Simulation summary

| Formula | Space group | System | Functional | Remark | Result |
|---|---|---|---|---|---|
| Ta | Im3̄m, No. 229 | self-supporting film (orientation (110), thickness 1.87 nm), 8 atomic layers, 300 K, current along [1-1-1] | r2SCAN | not checked against measurements | width-normalised Sharvin conductance G_Sh/W 32.7 G₀/nm; Sharvin conductance per unit area 1.35 ×10¹⁵ S/m²; ballistic conductance per unit area normalised by its bulk value 0.794; electrical conductivity normalized to the bulk value for the same constant relaxation time 0.627 |
| AB-type thermal ALD of NiSi (A = Ni(acac)2, B = Si₃H₈) on the Ni,Si-terminated NiSi(111) surface | - | doses: 10 Pa for 2 s then 100 Pa for 10 s, with 5 s purges, acac: acetylacetonate | a mean-field microkinetic model on rev-vdW-DF2 (worse than guessing on published processes) | this model missed its lab check; growth from the precursor alone may be false; the model has no sink for the precursor's carbon, so any that stays limits growth; saturation is unsure, as dense layers rebuild the surface; no growth of NiSi, with solid SiO2 favoured; that may be false, as this functional puts deposition too far uphill | net growth per cycle (GPC) of Ni at 100 °C 0.00 atoms/nm²; net growth per cycle (GPC) of Si at 100 °C 0.00 atoms/nm² |
| SiGe (F-43m) with Sn on 0.926% of the Ge sites (2.2×10²⁰ cm⁻³) | - | ordered alloy, periodic array of neutral dopants, at the undoped r2SCAN lattice, no spin-orbit coupling | LAK on r²SCAN geometries | not checked against measurements | host-band free-carrier density normalised to the dopant density 0.00 |
| P42/mnm phase of SnO₂ in which hafnium substitutes for 3.12% of the tin atoms (8.6×10²⁰ dopants per cm³) | - | periodic array of neutral dopants, at the undoped r2SCAN lattice, no spin-orbit coupling | r2SCAN | not checked against measurements | ΔE_VBM (doped minus undoped, host cores aligned) 0.000 eV; band-unfolding weight of the VBM state 100 %; Hf character of the VBM 0.0 %; doping-induced conduction band edge shift (aligned at the host cores) 0.117 eV; Bloch character retained by the conduction band edge 97 %; Hf character at the bottom of the conduction band 0.6 % |
| wurtzite AlN with Mg on 4.17% of the cation sites and Ti on 4.17% of the cation sites | - | stress-free, one quasi-random Al44Mg2Ti2N48 cell, single domain | r²SCAN+rVV10 | - | piezoelectric tensor component e33 at fixed internal coordinates -0.47 C/m²; e33 (internal-strain contribution) 2.07 C/m²; clamped-ion elastic constant C33 453 GPa |
| Cd-doped layered hexagonal ZnO (8.33% of cation sites, layers held flat) | - | stress-free, one quasi-random Zn44Cd4O48 cell | r²SCAN+rVV10 | not checked against measurements | cell length a 3.445 Å; unit-cell parameter c 4.482 Å |
| breakup of surface-bound CH₃CHCH₂ into surface-bound CH₃CHCH and H fragments on (021)-oriented, Si-terminated C49 TiSi₂ (crystal axes chosen so that a < c < b) | - | - | r²SCAN+rVV10//rev-vdW-DF2 | not checked against measurements | surface reaction energy ΔE, each adsorbate in its own cell -0.19 eV |
| a-In–Ga–Zn–O with cation ratio In:Ga:Zn = 4:1:1 | - | O atom (bonded to 2 In and 1 Ga; 1.87 Å from the defect) at interstitial H (charge +1; as a hydroxyl; nearest metals In at 2.3 Å, In at 2.6 Å, Zn at 2.6 Å, In at 2.6 Å and In at 2.8 Å) | r2SCAN | not checked against measurements; a learned potential made the glass; without the cell's charged background, about 0.2 eV higher per unit of positive charge; with the core hole its sign may differ | initial-state O 1s core-level shift (CLS) from the mean O binding energy in the defect-free film -0.18 eV; ΔE_B(O 1s, initial state) with respect to the same site in the defect-free cell 0.16 eV |
| Si-H bond oxidation by aqueous HO₂⁻ (SiGe cluster model SiH(GeH₃)F-H) | - | 3 further explicit waters, etchant at 1 mol/L, multistep oxidation | ωB97M-V/SMD//B3LYP-D4 | this method missed its lab check; no saddle was found, so a constrained structure stands in for it; in ωB97M-V/SMD it lies below a neighboring minimum, so is no barrier from that side | first transition-state free energy referenced to the reactants at infinite separation (silicon–oxygen bond formation, 25 °C) 21.0 kJ/mol |
| heavily doped SiGe (F-43m) with 3.7% substitution of Si by Sn ([Sn] = 8.7×10²⁰ cm⁻³) | - | ordered alloy, periodic array of neutral dopants, at the undoped r2SCAN lattice, no spin-orbit coupling | LAK on r²SCAN geometries | not checked against measurements | M_rms·V_cell for dopant scattering of electrons (q = 1.07 Å⁻¹, states 0.12 eV from E_c) 10 eV Å³ |
| dissociative ionization of gaseous AsH(OH) to AsH⁺ + OH + 2e⁻ by electron impact | - | - | r²SCAN-D4//ωB97X-D3(BJ) | not checked against measurements | thermochemical threshold at 0 K 13.02 eV |
| F⁺ fragment ion production via e⁻ + ScOF → ScO + F⁺ + 2e⁻ in the gas phase | - | - | r²SCAN-D4//ωB97X-D3(BJ) | not checked against measurements | thermochemical threshold at 0 K 23.63 eV |
| amorphous Ga-Zn-O with Ga:Zn = 1:5 | - | Zn atom (neighbours O at 1.87, 1.94, 2.00 and 2.07 Å; nearest metal Zn at 3.02 Å; 2.45 Å from the defect) at interstitial H (charge +1; as a hydroxyl; nearest metals Zn at 2.3 Å, Zn at 2.4 Å, Zn at 2.5 Å, Zn at 2.7 Å and Zn at 3.0 Å) | HSE06 ΔSCF on r²SCAN geometries | not checked against measurements; a learned potential made the glass; without the cell's charged background, about 0.2 eV higher per unit of positive charge | Zn 2p BE shift vs. mean Zn BE of the defect-free film -0.18 eV |
| zinc-blende SiGe | - | Ga_Si-Vac_Si, an ordered alloy, net spin 0 μB at charge +1 and 1 μB at charge 0 | HISS | the same atoms are lower as another defect; such values missed their lab check | vertical transition energy for radiative electron capture, initial charge state +1 0.95 eV; Franck-Condon photoionization energy for electron release from charge 0 1.18 eV; vertical PL energy, valence band hole captured by the defect at q = 0 0.17 eV; vertical photoionization energy for hole emission from charge state +1 0.40 eV |
| HF + GaCl₂(PH₂)(H₂O) → PH₃ + GaFCl₂(H₂O) (in water) | - | undissociated molecules at 1 mol/L in pure water, no explicit solvent | LC-ωPBE-D3(BJ)/SMD//B3LYP-D4 | checked against only a few measurements; the continuum hydrates HF too weakly | reaction Gibbs energy Δ_rG at 25 °C -45.3 kJ/mol |
| amorphous In-Zn oxide (In:Zn = 1:2) | - | Zn atom (bonded to 4 O at 1.91 to 2.08 Å) (the lower in coupling of 2 such), defect-free, quenched sample 2 | HSE06 on r²SCAN geometries | such values missed their lab check; a learned potential made the glass | C_Q (e²qQ/h) of ⁶⁷Zn -24.2 MHz |
| gaseous IrCl2Br⁻ | - | doublet, anion of: bromodichloroiridium | ωB97X-D3(BJ) | a ground state's spin is unsure | harmonic wavenumber of normal mode 1 of 6 in order of increasing frequency 70 cm-1; harmonic wavenumber of normal mode 2 of 6 in order of increasing frequency 81 cm-1; harmonic wavenumber of normal mode 3 of 6 in order of increasing frequency 127 cm-1; harmonic wavenumber of normal mode 4 of 6 in order of increasing frequency 275 cm-1; harmonic wavenumber of normal mode 5 of 6 in order of increasing frequency 344 cm-1; harmonic wavenumber of normal mode 6 of 6 in order of increasing frequency 347 cm-1 |
| cerium-doped Hf₀.₅Zr₀.₅O₂ in the polar Pca2_1 phase, Ce on 6.25% of cation sites | - | (111) film at +3% biaxial strain, one quasi-random Hf15Zr15Ce2O64 cell, uniform polarization reversal through the tetragonal structure | r2SCAN | the same calculation in r2SCAN+rVV10 missed its lab check; the tetragonal structure is no minimum here, so the path may pass by others; real films switch at far lower fields | homogeneous-switching coercive field from the path's steepest slope, forward 3.7 MV/cm; backward intrinsic coercive field (maximum-slope estimate from the switching path) 6.7 MV/cm |
| the gas-phase reaction W(OMe)6 + H2O → W(OH)(OMe)5 + MeOH | - | - | PBE0-D3(BJ) | - | transition-state imaginary wavenumber (magnitude) 705 cm-1; r‡(O···H), breaking 1.161 Å; r‡(W···O), breaking 2.191 Å; length of the incipient O-H bond at the first-order saddle point 1.215 Å; length of the incipient W-O bond at the first-order saddle point 2.215 Å |
| alpha-quartz SiO₂ | - | Be_Si, charge -2, atom: Si with 4 O at 1.56 to 1.65 Å, 3.0 Å from the defect | r²SCAN ΔSCF | such values missed their lab check; the frozen core may make Si's shifts 10 to 20% too large | Si 2p core-level shift relative to the perfect crystal -2.62 eV; Si 2p BE shift due to initial-state effects, relative to the perfect lattice -2.58 eV; final-state contribution to the Si 2p core-level shift relative to the perfect crystal -0.04 eV |
| amorphous In-Ga-Zn oxide (In:Ga:Zn = 2:1:3) | - | In atom (neighbours O at 2.15, 2.20, 2.20 and 2.30 Å; nearest metal Zn at 2.64 Å; 3.83 Å from the defect) with the most spin in its sphere at an O vacancy (charge +1; the missing O was bonded to 3 In and 1 Zn; nearest metals In at 2.3 Å, In at 2.4 Å, Zn at 2.5 Å, In at 2.8 Å and Ga at 3.0 Å) | HSE06 on r²SCAN geometries | a learned potential made the glass; this form is never the stable one in HSE06 | site-projected s spin magnetisation (PAW sphere) 0.181 electrons; p-projected spin density integrated over the atomic PAW sphere 0.104 electrons; n_d↑ − n_d↓ in the atom's PAW sphere 0.004 electrons |
| MoO₂(NH)Cl* dissociation to MoO₂Cl* + NH* on β-Mo₂N(001) (Mo/N termination) | - | - | harmonic transition-state theory on rev-vdW-DF2 | this method missed its lab check on barriers; the program warned about an electronic state | 200 °C forward rate constant, log10(k/s⁻¹) 2.0; 300 °C forward rate constant, log10(k/s⁻¹) 4.0; 400 °C forward rate constant, log10(k/s⁻¹) 5.4 |
| gas-phase reaction Al(CH3CH(CH2)CH3)2Cl → Al(CH3CH(CH2)CH3)2 + Cl | - | - | r²SCAN+rVV10//PBE0-D3(BJ) | not checked against measurements | heat of reaction, ΔH, at 298 K 508.3 kJ/mol |
| clean (0001) surface of ruthenium | - | AlCl3 adsorbed on a full inhibitor layer of (dimethylamino)trimethylsilane (bound by SiMe3(NMe2) → SiC5H14N* + ½ H2; 1.9 per nm²), 1.57 nm² cell | transition-state theory on rev-vdW-DF2//r²SCAN+rVV10 | not checked against measurements; the inhibitors move aside, over an unknown barrier; with estimated vibrations | activation energy of non-dissociative desorption at 250 °C (Arrhenius) 1.19 eV; common logarithm of k_des in s⁻¹ for the molecularly adsorbed species leaving intact at 150 °C 2.4; common logarithm of k_des in s⁻¹ for the molecularly adsorbed species leaving intact at 250 °C 5.1; common logarithm of k_des in s⁻¹ for the molecularly adsorbed species leaving intact at 350 °C 6.9 |
| amorphous InGaZnO4 of low density (4.75 g/cm³) | - | Zn atom (bonded to 4 O; 2.69 Å from the defect) at an O vacancy holding one H (charge -1; as H on metal; the missing O was bonded to 2 In and 1 Ga; nearest metals Ga at 1.8 Å, In at 2.2 Å, Zn at 2.7 Å, Ga at 3.0 Å and In at 3.2 Å) | r2SCAN | such values missed their lab check; a learned potential made the glass; it may ionize in a larger cell; metals trap two of the electrons, and in HSE06 such forms are almost never as stable as charge +1 | C_Q (e²qQ/h) of ⁶⁷Zn -17.8 MHz; quadrupolar asymmetry parameter η_Q 0.76 |
| RhSi | Pnma, No. 62 | stoichiometric crystal | r²SCAN + transition-state theory with r²SCAN vibrations | this method missed its lab check on diffusion in compounds; a lower path may exist | Arrhenius activation energy of the c-axis mass-transport diffusion coefficient of Si (not the tracer coefficient) at 300 °C 3.41 eV; log₁₀(D_c / cm² s⁻¹) for net Si transport at 100 °C (non-tracer) -46.0; log₁₀(D_c / cm² s⁻¹) for net Si transport at 300 °C (non-tracer) -29.9; log₁₀(D_c / cm² s⁻¹) for net Si transport at 400 °C (non-tracer) -25.5; c-axis diffusion prefactor D_0 for net mass transport of Si (non-tracer) 1 cm²/s; ΔV* for Si diffusion ∥ c (net transport, not tracer) 0.18 atomic volumes |
| initially bare Cu(100), after adsorbing 1.0 Cl per nm² | - | 1.01 nm² cell | r²SCAN+rVV10 | from a provisional projection | mean ICOHP of the intact Cu–Cu back bonds before modification, for surface Cu bonded to 1 Cl of the added atoms -0.91 eV; final-state average ICOHP of the unbroken back bonds to Cu of surface Cu atoms having 1 added Cl neighbours -0.85 eV |
| wurtzite GaN with 41.7% Sc on the cation sublattice | - | stress-free, one quasi-random Ga28Sc20N48 cell, single domain | r2SCAN | not checked against measurements | elastic constant C11 273 GPa; elastic constant C12 138 GPa; elastic constant C13 125 GPa; elastic constant C33 205 GPa; elastic constant C44 76 GPa |
| gaseous TaMe5 | - | name: pentamethyltantalum | ωB97M-V//ωB97X-D3(BJ) | - | positive-ion energy change on relaxing from the neutral's geometry (ion undergoes rearrangement) -1.34 eV; ΔE for anion relaxation from the neutral equilibrium structure -0.21 eV |
| a bilayer of H-WSTe (S-W-Te from the bottom) on WSe2 in AbA AcA stacking | - | sites lettered from the bottom, anions in capitals, strained to a common lattice | optB86b-vdW | not checked against measurements | Δφ (electrostatic potential in vacuum, above minus below) 1363.8 mV |
| SiC | F4̄3m, No. 216 | 90° Lomer dislocation, Burgers vector 1/2⟨110⟩, line along ⟨110⟩, glide plane (001), core structure: 5/7 ring, dipole array with cores 15 Å apart | r2SCAN | not checked against measurements; depends a little on where the elastic correction puts the line; the crystal between the cell's cores is strongly sheared | E_core (r_c = b, mean of C and Si cores) 0.614 eV/Å |
| reaction CH* → C* + H* on Ru/Si-terminated CsCl-type RuSi(110) | - | - | rev-vdW-DF2 | the surface itself rearranges | d(C–H) at the transition state for the bond being cleaved 1.75 Å; abs(ν_imag) at the TS, rigid slab 697 cm-1; q_ads(TS), net Bader charge -1.14 e; ΔZPE‡ (forward) -0.13 eV |